{"compound": "AlCo2O4", "space_group": "Imma, #74", "system": "at 300 kelvin", "method": "r2SCAN+U", "3rd-order/2nd-order force ratio in percent for thermal displacements with classical statistics": 14, "percentage share of four-phonon interactions in the scattering of heat-conducting phonons": 2, "off-diagonal contribution to lattice thermal conductivity in percent": 1}
{"compound": "BaGa2O4", "space_group": "P6322", "system": "electrons", "method": "HSE06 + spin-orbit coupling", "S (600 K, doping 1e+18 cm⁻³) [uV/K]": -461, "S (600 K, doping 1e+19 cm⁻³) [uV/K]": -267, "S (600 K, doping 1e+20 cm⁻³) [uV/K]": -101}
{"compound": "AsBiSe2Te", "space_group": "R3m, #160", "system": "n-type conduction", "method": "r2SCAN + spin-orbit coupling", "remark": "The undoped crystal's own electrons and holes change the coefficient by 10 μV/K or more up to 10¹⁹ per cm³ at 600 K and up to 10¹⁹ at 900 K, and the second set's often at heavier doping and lower temperature too. Those values hang on the gap, and on giving electrons and holes the same relaxation time. r2SCAN usually makes a gap too narrow. HSE06 gives these bands a gap of 0.24 eV", "S (600 K, doping 1e+18 cm⁻³) [uV/K]": -91, "S (600 K, doping 1e+19 cm⁻³) [uV/K]": -170, "S (600 K, doping 1e+20 cm⁻³) [uV/K]": -103}
{"compound": "ordered In0.5Ga0.5F3", "space_group": "R-3, #148", "system": "n-type conduction", "method": "HSE06 + spin-orbit coupling", "S (900 K, doping 1e+18 cm⁻³) [uV/K]": -549, "S (900 K, doping 1e+19 cm⁻³) [uV/K]": -352, "S (900 K, doping 1e+20 cm⁻³) [uV/K]": -168}
{"compound": "ordered Zr0.5Ti0.5O2", "space_group": "I4_1/a, #88", "system": "n-type conduction", "method": "r2SCAN + spin-orbit coupling", "S (900 K, doping 1e+18 cm⁻³) [uV/K]": -839, "S (900 K, doping 1e+19 cm⁻³) [uV/K]": -640, "S (900 K, doping 1e+20 cm⁻³) [uV/K]": -442, "S (900 K, doping 1e+21 cm⁻³) [uV/K]": -245}
{"compound": "KNaNdO5Ta", "space_group": "P4/nmm, #129", "system": "at 300 kelvin", "method": "DFT (r2SCAN)", "κ_lat [W m⁻¹ K⁻¹]": 2.8, "lattice thermal conductivity κl in the absence of isotopic disorder [W m⁻¹ K⁻¹]": 2.8, "κL at 100 nm grain size [W m⁻¹ K⁻¹]": 2.1, "lattice thermal diffusivity (D_lat) [mm²/s]": 1.2, "heat capacity at constant volume (Cv) [MJ/(m³ K)]": 2.22, "heat-capacity-weighted anharmonic linewidth (% of frequency)": 3.9}
{"compound": "GaNb(PO4)2(SO4)", "space_group": "Cc", "method": "DFT (r2SCAN)", "Kurtz–Perry effective second-harmonic generation coefficient dKP [pm/V]": 2.49, "maximum second-order NLO coefficient d for co-polarized fundamental and SH waves [pm/V]": 3.51, "Miller's ratio [pm/V]": 0.284}
{"compound": "Sr6TeSe3S2", "space_group": "C2/m", "system": "electrons", "method": "r2SCAN + spin-orbit coupling", "S (300 K, doping 1e+18 cm⁻³) [uV/K]": -490, "S (300 K, doping 1e+19 cm⁻³) [uV/K]": -295, "S (300 K, doping 1e+20 cm⁻³) [uV/K]": -122, "S (300 K, doping 1e+21 cm⁻³) [uV/K]": -26}